First-principles data

* monoclinic HfO2 [P21/c], interstitial Ta, charge -2, spin 1/2, about C1 symmetry, nucleus: Hf with 7 O at 2.03 to 2.28 Å, 4.32 Å from the atom with the most spin: PBEsol on HSE06 geometries (remark: hardly checked against measurements for such a metal; this charge is never the stable one; the orbital term is left out, and may be large; the isotropic part lacks core polarization) isotropic ¹⁷⁷Hf hyperfine coupling a 14.1 MHz, axial ¹⁷⁷Hf hyperfine coupling b (A∥ = a + 2b) 0.47 MHz
* amorphous SiO2 with 4.1 OH/nm², bis(tert-butylimido)bis(dimethylamido)molybdenum adsorbed on a full inhibitor layer of (dimethylamino)trimethylsilane (bound by SiMe3(NMe2) + H* → SiC3H9* + C2H7N; 2.8 per nm²), 1.45 nm² cell: HSE06-D3(BJ)//r2SCAN+rVV10 (remark: not checked against measurements; one patch of a glass that a learned potential made; the slab has a lower form) molecular adsorption energy (negative if bound) -0.73 eV